With r2SCAN, we obtain for Al located at the Σ5 (001) twist grain boundary of fcc Cu (most stable solute configuration, Γ = 1/0.64 atoms/nm²) a shortest Al-Cu distance from the solute of 2.63 angstrom, a Bader charge of the aluminum solute of 1.48 e and a volume of the Voronoi polyhedron around the Al solute of 13.2 Å^3.